Q: What does PET-OMat, Reuss's bound at 300 K, on a structure that the potential relaxed and DFT didn't give for La₃MgO (Pm3̄m)?
A: The MLFF Reuss bound on the bulk modulus at room temperature is 52.1 GPa.

Q: What does PET-OMAD, Reuss's bound at 300 K (on a structure that the potential relaxed and DFT didn't) give for hafnium monoxide (HfO) (P6̄2m)?
A: The MLFF Reuss bound on the bulk modulus at room temperature is 242 GPa.

Q: What does a learned potential, Reuss's bound at 300 K, on a structure that the potential relaxed and DFT didn't give for Li4MnRh6P6 (Im-3m)?
A: The MLFF Reuss bound on the bulk modulus at room temperature is 106.4 GPa.

Q: What does PET-OMAD, Reuss's bound at 300 K (on a structure that the potential relaxed and DFT didn't) give for half-Heusler HfCoSb?
A: The MLFF Reuss bound on the bulk modulus at room temperature is 139 GPa.

Q: What does PET-OMAD, Reuss's bound at 300 K, on a structure that the potential relaxed and DFT didn't give for Li2BaHgSb2 (P3m1)?
A: The MLFF Reuss bound on the bulk modulus at room temperature is 30.4 GPa.

Q: What does PET-OMat, Reuss's bound at 300 K (on a structure that the potential relaxed and DFT didn't) give for AcPO₄ (Cmcm)?
A: The MLFF Reuss bound on the bulk modulus at room temperature is 86 GPa.

Task: estimate the a learned potential, Reuss's bound at 300 K, on a structure that the potential relaxed and DFT didn't result for KTlMg₂F₆ (Fm3̄m).
Answer: MLFF Reuss bound on the bulk modulus at room temperature 73.8 GPa

Task: estimate the a learned potential, Reuss's bound at 300 K, on a structure that the potential relaxed and DFT didn't result for KTbTl₄Pb₂ (I4/mmm).
Answer: MLFF Reuss bound on the bulk modulus at room temperature 37.8 GPa

Task: estimate the a learned potential, Reuss's bound at 300 K, on a structure that the potential relaxed and DFT didn't result for CaCu₄P₂ (P4₂/mnm).
Answer: MLFF Reuss bound on the bulk modulus at room temperature 103.1 GPa

Q: What does a learned potential, Reuss's bound at 300 K, on a structure that the potential relaxed and DFT didn't give for La₃VSb₅ (P6₃/mcm)?
A: The MLFF Reuss bound on the bulk modulus at room temperature is 62.4 GPa.

Q: What does a learned potential, Reuss's bound at 300 K, on a structure that the potential relaxed and DFT didn't give for Zr₅Hg₃N (P6₃/mcm)?
A: The MLFF Reuss bound on the bulk modulus at room temperature is 125 GPa.

Q: What does a learned potential, Reuss's bound at 300 K, on a structure that the potential relaxed and DFT didn't give for NaPdIn₄ (Pmma)?
A: The MLFF Reuss bound on the bulk modulus at room temperature is 46.7 GPa.

Task: estimate the PET-OMat, Reuss's bound at 300 K, on a structure that the potential relaxed and DFT didn't result for YbAuCd (P6̄2m).
Answer: MLFF Reuss bound on the bulk modulus at room temperature 52.6 GPa

Task: estimate the a learned potential, Reuss's bound at 300 K, on a structure that the potential relaxed and DFT didn't result for Mn₃BN (Cmcm).
Answer: MLFF Reuss bound on the bulk modulus at room temperature 184 GPa

Q: What does a learned potential, Reuss's bound at 300 K, on a structure that the potential relaxed and DFT didn't give for La5Ni2Ru3 (I213)?
A: The MLFF Reuss bound on the bulk modulus at room temperature is 72 GPa.

Q: What does PET-MAD, Reuss's bound at 300 K, on a structure that the potential relaxed and DFT didn't give for Lu2Ni3B6 (Cmmm)?
A: The MLFF Reuss bound on the bulk modulus at room temperature is 157.2 GPa.